crystal, space group, functional, ΔEf [eV atom⁻¹]
orthorhombic Al4Sc3Y, #51, DFT (r2SCAN), -0.4
La6RuI10, P-1, r²SCAN+rVV10, -1.5